an Ag₂CuAsS₄(110) slab [I4̄2m, #121] was studied in DFT (r2SCAN) (remark: may be polar), where its surface energy σ equals 0.3 J/m2.

La2FeAlO6 [R-3] was studied in r²SCAN+U, where its E_form equals -3.3 eV per atom.